DFT results

- gallium(III) nitride (GaN) (space group P63mc), primary Ga recoil, wurtzite structure, bonded to 4 N, 192-atom cell at 0 K, kicked about 3° off [000-1], 69° from pointing at a bonded neighbour, on a line that passes 0.2 Å from the N atom 3.2 Å ahead, one trajectory after a recoil of 51.4 eV: r2SCAN molecular dynamics final N_int + N_off-site + N_antisite 2, number of same-species replacements 0.00, final distance of the primary recoil atom from its original lattice site 0.0 Å